HSE06 run on β-trisilicon tetranitride, Si-site As, charge -2, spin 1/2, about C1 symmetry, nucleus: Si with 4 N at 1.64 to 1.78 Å, 3.54 Å from the atom with the most spin (remark: this charge is never the stable one) finished: net spin on the atom (in its Voronoi cell) = 0.014 electrons, net p spin on the atom (in its PAW sphere) = 0.004 electrons, net d spin on the atom (in its PAW sphere) = 0.005 electrons
HSE06 run on tetragonal rutile stannic oxide, tin–oxygen divacancy, charge -1, spin 1/2, about C1 symmetry, nucleus: Sn with 6 O at 2.02 to 2.08 Å, 2.07 Å from the atom with the most spin finished: net spin on the atom (in its Voronoi cell) = -0.007 electrons, net s spin on the atom (in its PAW sphere) = -0.005 electrons, net p spin on the atom (in its PAW sphere) = -0.008 electrons, net d spin on the atom (in its PAW sphere) = -0.001 electrons, net f spin on the atom (in its PAW sphere) = 0.003 electrons
r2SCAN run on amorphous InGaZnO4, 19 O atoms (those within 4 Å of the defect) at an O vacancy holding one H (charge -1; as H on metal; the missing O was bonded to 3 In and 1 Ga; nearest metals Ga at 1.5 Å, Zn at 1.9 Å, Ga at 2.2 Å, Zn at 3.2 Å and Ga at 3.3 Å) (remark: not checked against measurements; a learned potential made the glass; metals trap two of the electrons, and in HSE06 such forms are almost never as stable as charge +1; without the cell's charged background, about 0.2 eV higher per unit of positive charge) finished: mean initial-state O 1s binding-energy shift (relative to the same atoms without the defect) = -0.10 eV
r²SCAN+rVV10//rev-vdW-DF2 run on surface decomposition of SiI3OH* to SiI2OH* + I* on the Si termination of tetragonal-phase MoSi2(112) (remark: not checked against measurements) finished: reaction energy (each species adsorbed separately) = -1.64 eV
HSE06 run on quartz-type germanium oxide, As interstitial defect (remark: a lower state may be missing; a charge may not be stable; the carriers may be the host's own; this method missed its lab check) finished: highest stable charge = 5 e
RPBE//rev-vdW-DF2 run on Ru(PhEt)(chd) adsorbed on Ru(0001) precovered with 5.0 H per nm², 1.59 nm² cell, PhEt: ethylbenzene, chd: 1,3-cyclohexadiene (remark: the same calculation in rev-vdW-DF2 missed its lab check on clean surfaces; the search may have missed a lower arrangement of the layer) finished: adsorption energy (negative if bound) = 0.47 eV, change in adsorption energy from the clean surface (positive if weaker) = 0.08 eV
rev-vdW-DF2 run on decomposition of surface-bound CH2NCH to CH2N* and CH* on Ru/Si-terminated CsCl-type RuSi (110) finished: C-N distance in the transition state (breaking bond) = 1.88 Å, magnitude of the transition state's imaginary frequency (rigid slab) = 581 cm-1, net Bader charge on the adsorbate in the transition state = -1.78 e, zero-point correction to the forward barrier = -0.07 eV
ωB97M-V//ωB97X-D3(BJ) run on the gas-phase dissociation RhMe(CO)⁻ → RhMe⁻ + CO (remark: not checked against measurements) finished: dissociation energy at 0 K = 2.43 eV
optB88-vdW//rev-vdW-DF2 run on CuAl(100) surface (space group C2/m), outer planes as cut: Al/Cu/Cu/Al at depths of 0.0/0.9/1.0/1.9 Å, axes: 12.1 × 4.1 × 6.9 Å (remark: not checked against measurements) finished: surface energy = 1.58 J/m2
harmonic transition-state theory on rev-vdW-DF2 run on reaction Al(CH2CHCH2)(N(CH3)2)* → Al(N(CH3)2)* + CH2CHCH2* on Al/Rh-terminated RhAl(110) (remark: this method missed its lab check on barriers) finished: log10 of the forward rate constant in s⁻¹ (200 °C) = 7.2, log10 of the forward rate constant in s⁻¹ (300 °C) = 8.4, log10 of the forward rate constant in s⁻¹ (400 °C) = 9.3, log10 of the backward rate constant in s⁻¹ (300 °C, per site at unit coverages) = 5.7
LAK on r²SCAN geometries run on amorphous In-Ga-Zn oxide (In:Ga:Zn = 1:1:4), Zn atom (bonded to 4 O and 1 H; to 4 O without the defect; 1.87 Å from the defect) at interstitial H (charge -1; as H on metal; nearest metals Zn at 1.6 Å, Zn at 1.9 Å, Zn at 2.6 Å, Zn at 2.8 Å and Zn at 2.9 Å) (remark: such values missed their lab check; a learned potential made the glass; usually not the lowest form at this charge; includes a lasting rearrangement of the glass) finished: quadrupole coupling C_Q of ⁶⁷Zn = 18.7 MHz
PW6B95-D3(BJ)//ωB97X-D3(BJ) run on exchange reaction NiCl2(g) + Si2H6(g) → NiHCl(g) + SiH3SiH2Cl(g) (remark: not checked against measurements; the saddle lies below the separated products) finished: activation enthalpy at 298 K (from separated reactants, triplet path) = 25.6 kJ/mol
LAK on r²SCAN geometries run on a-InZnO (In:Zn = 1:3), O atom (bonded to 1 In and 3 Zn; 2.93 Å from the defect) at an O vacancy holding two H (charge +2; as one H on metal and a hydroxyl; the missing O was bonded to 3 In and 1 Zn; nearest metals Zn at 2.1 Å, In at 2.1 Å, In at 2.2 Å, In at 2.7 Å and Zn at 2.8 Å) (remark: such values missed their lab check; a learned potential made the glass) finished: quadrupole coupling C_Q of ¹⁷O = 2.90 MHz
transition-state theory on HSE06-D3(BJ)//r²SCAN+rVV10 run on methylated amorphous SiO2 (a model of SiOCH), with 2.8 Si-CH3 and 1.4 OH per nm², reaction O-H* + SiH3(nBu) → O-SiH2(nBu)* + H2 (SiH3(nBu) = butylsilane), 1.45 nm² cell, gas at 10 Pa (remark: r2SCAN+rVV10 missed its lab check on sticking probabilities; one patch of a glass that a learned potential made; the slab may have a lower form) finished: Arrhenius activation energy of the reaction from the adsorbed state (250 °C) = 1.54 eV, log10 of the rate constant of the reaction from the adsorbed state in s⁻¹ (250 °C) = -3.2, log10 of the reverse rate constant in s⁻¹ (250 °C) = -12.0, log10 of the reaction probability per collision (250 °C) = -14.6
r²SCAN+rVV10 run on clean (110) surface of tungsten, reaction HfCp(NMe2)3 → C11H22HfN3* + H* (by C-H scission; HfCp(NMe2)3 = (cyclopentadienyl)tris(dimethylamido)hafnium) at a full inhibitor layer of methanethiol (bound by MeSH → CH3S* + ½ H2; 8.1 per nm²), slab cell with a surface area of 1.48 nm² finished: reacting C-H distance at the transition state = 1.79 Å, reacting H-W distance at the transition state = 1.94 Å, reacting C-W distance at the transition state = 3.41 Å
a collision-limit estimate on r²SCAN-D4//PBE0-D3(BJ) with Lindemann falloff run on gas-phase reaction NbI3 → NbI2 + I (remark: not checked against measurements) finished: log10 of an upper bound on the rate constant in s⁻¹ (300 °C, in 100 Pa of N2) = -12.9